DFT results

compound, symmetry, case, functional, result
Cu3AsS4, P-43m, "Pb replacing As (Pb(As)), 1 out of 4", hybrid DFT (HSE06), density of states N(E) averaged over approximately E_F ± 0.4 eV 0.227 states/eV per atom
Au3In4Sb2, P3m1, "neutral vacancy on the Sb sublattice (V(Sb)) (10-fold site), 36 atoms per supercell", r2SCAN+D4, density of states N(E) averaged over approximately E_F ± 0.4 eV 0.351 states/eV per atom
Al2Se2Te, Immm, -, DFT (PBEsol), density of states N(E) averaged over approximately E_F ± 0.4 eV 0.318 states/eV per atom; shear modulus (VRH average) 30.27 GPa; Young's modulus (Voigt–Reuss–Hill average) 75.72 GPa; Poisson's ratio (Hill) 0.251; aggregate compressional wave velocity V_P 4.360 km s⁻¹; transverse wave speed c_T in a polycrystalline solid 2.515 km s⁻¹
TaMoCuAl8, Cm, "neutral Cu-on-Al antisite (next to 8 Al, 1 Mo and 3 Ta), 33-atom cell", r2SCAN-L, density of states N(E) averaged over approximately E_F ± 0.4 eV 0.281 states/eV per atom
Ca2PtAu, P4/mmm, -, BEEF-vdW, density of states N(E) averaged over approximately E_F ± 0.4 eV 0.438 states/eV per atom
SnNi3S2Se2, C2, "neutral S-on-Sn antisite (S(Sn)), 32 atoms per supercell", DFT (r2SCAN), density of states N(E) averaged over approximately E_F ± 0.4 eV 0.739 states/eV per atom
Pd3Mg, Fmmm, -, DFT (r2SCAN), density of states N(E) averaged over approximately E_F ± 0.4 eV 0.742 states/eV per atom; shear modulus (VRH average) 47.10 GPa; Young's modulus (Voigt–Reuss–Hill average) 127.4 GPa; Poisson's ratio (Hill) 0.353; aggregate compressional wave velocity V_P 4.709 km s⁻¹; transverse wave speed c_T in a polycrystalline solid 2.245 km s⁻¹
Ta4CoP, P4/mcc, "neutral H in an interstitial position (H(i)), 24 atoms per supercell", BEEF-vdW, density of states N(E) averaged over approximately E_F ± 0.4 eV 0.700 states/eV per atom
Ca2Pt3AuGe4, P-4m2, "neutral Au self-interstitial (Au(i)), 30 atoms per supercell", HSEsol, density of states N(E) averaged over approximately E_F ± 0.4 eV 0.327 states/eV per atom
GdNiP, P63/mmc, "Sb replacing P (Sb(P)), 1 out of 12", DFT (PBEsol), density of states N(E) averaged over approximately E_F ± 0.4 eV 0.490 states/eV per atom; spin polarisation of the electronic states near the Fermi level 8.82 %; total spin magnetic moment of the cell 85.87 μ_B; maximum atom-resolved spin moment 7.017 μ_B
TaMo15, Pm-3m, "neutral Mo vacancy (site 2 of 4), 32-atom cell", r2SCAN+SOC, density of states N(E) averaged over approximately E_F ± 0.4 eV 0.574 states/eV per atom
Ti5C3P2, R-3m, "neutral P-on-C antisite (P(C)) (site 2 of 2), 40 atoms per supercell", DFT (PBEsol), density of states N(E) averaged over approximately E_F ± 0.4 eV 0.431 states/eV per atom